Calculated properties

When V2Ti2O7 [Fd-3m] (on the lattice of Al2Ti2O7) is calculated with DFT (LDA), the density of states within about 0.4 eV of the Fermi energy is 0.444 states/eV per atom, the near-E<sub>F</sub> spin polarization is 80.83 % and the max. atomic spin moment m<sub>s</sub> is 1.843 Bohr magnetons.
When In<sub>2</sub>GaAlP<sub>4</sub> [R3m] (-0.8% biaxial strain in the (0001) plane) is calculated with DFT (r2SCAN), the average volume per atom is 22.7 A^3/atom.
When In<sub>4</sub>N<sub>2</sub>AsSb [P3m1] is calculated with MACE-MPA-0 (machine-learned potential), the average volume per atom is 23.5 A^3/atom.
We ran DFT-PBEsol on Co<sub>2</sub>Pt<sub>2</sub>Ni<sub>3</sub>Al<sub>7</sub> [P4/mmm] (remark: without LO-TO splitting) and found that its ω<sub>max</sub>(Γ) is 386 cm^-1.
We ran hybrid DFT (HSE06) on antifluorite Rb<sub>2</sub>O (at 1.5 GPa) and found that its computed bandgap energy is 2.83 eV.
We ran WC on HfZrPdS<sub>6</sub> [P1] (-1% biaxial strain in the (010) plane) and found that its computed E<sub>g</sub>^dir is 0.678 eV.
We ran PET-OMAD-S (machine-learned potential) on TlMgSbBr6 [P312] and found that its lowest zone-center optical phonon frequency (negative if imaginary) is 18.87 cm^-1.
When C<sub>2</sub>H<sub>18</sub>CdN<sub>2</sub>O<sub>12</sub>S<sub>2</sub> [P-1] (+1.6% biaxial strain in the (001) plane, other dimensions held) is calculated with DD-RSH-CAM, the computed E<sub>g</sub>^dir is 9.887 eV.
We ran r2SCAN+rVV10 on Li<sub>4</sub>AlGa<sub>3</sub>O<sub>8</sub> [P1] (remark: doubtful: it includes the strain energy of another functional's geometry) and found that its ΔH<sub>f</sub> is -2.46 eV atom⁻¹.
When Ca<sub>5</sub>Ir<sub>3</sub>S<sub>12</sub> [P-62m] (+0.8% uniaxial strain along [1-100]) is calculated with hybrid DFT (HSE06), the average volume per atom is 20.1 A^3/atom.
When Na<sub>3</sub>TeF [Pm-3m] is calculated with PBEsol+D3(BJ), the CBM effective mass is 0.23 m_e.
We ran DFT (r2SCAN) on SrPtH<sub>4</sub> [Immm] (+3.38% shear strain between [001] and [100]) and found that its reciprocal of the direction-averaged inverse hole effective mass is 0.490 m_e, its strain energy is 0.583 meV/atom and its shearing stress is 0.449 GPa.